First-principles data

TiBiO3 [Pm-3m, no. 221] by PBE => electronic DOS in a window of about ±0.2 eV centered on the Fermi energy 0.480 states/eV per atom
SnPbSr2O6 [P4/mmm, no. 123] by PBE (remark: doubtful) => electronic DOS in a window of about ±0.2 eV centered on the Fermi energy 0.019 states/eV per atom
WZr3Si2Ge2 [Pm], on the lattice of WTi3Si2Ge2 by PBEsol => electronic DOS in a window of about ±0.2 eV centered on the Fermi energy 0.552 states/eV per atom
GeMoS2Se2 [Cm, no. 8], fixed SnMoS2Se2 cell by LDA => electronic DOS in a window of about ±0.2 eV centered on the Fermi energy 0.459 states/eV per atom
AuCu3-type Bi3La by PBEsol (remark: doubtful) => electronic DOS in a window of about ±0.2 eV centered on the Fermi energy 0.610 states/eV per atom, mean carrier speed at the Fermi energy 6.977 10⁵ m/s
AgInSe2 [P3m1] by PBEsol => electronic DOS in a window of about ±0.2 eV centered on the Fermi energy 0.182 states/eV per atom
hexagonal BaVSe3 [P63/mmc], spins ferromagnetic by RPBE => electronic DOS in a window of about ±0.2 eV centered on the Fermi energy 0.729 states/eV per atom, spin polarization near the Fermi level 69.34 %, largest atomic spin magnetic moment 1.170 μB
PbVS2 [P63/mmc, no. 194], biaxially strained by -2% in the (11-20) plane by r2SCAN (remark: doubtful) => electronic DOS in a window of about ±0.2 eV centered on the Fermi energy 0.315 states/eV per atom